DFT results

According to rVV10, HfNbS2Te2 in P3m1 has a bulk modulus of 35 GPa.
According to r²SCAN, chalcopyrite CuAlS2 has a theoretical band gap of 2.3 eV. When it is measured, the band gap is 3.49 eV (chalcopyrite, direct).
At the rev-vdW-DF2 level, ordered Hf0.25Zr0.25Ti0.5Se0.5Te1.5 in Pm (m/n superlattice, m = 2, n = 2) shows a density of states within about 0.4 eV of the Fermi level of 0.447 states/eV per atom.
According to LDA, ordered Al0.5Ga0.5N in R3m (m/n superlattice, m = 1, n = 1) has a bulk modulus of 206 GPa.